PBEsol run on Sr3Sc4O9 (R-3m) finished: ΔEf = -3.3 eV atom⁻¹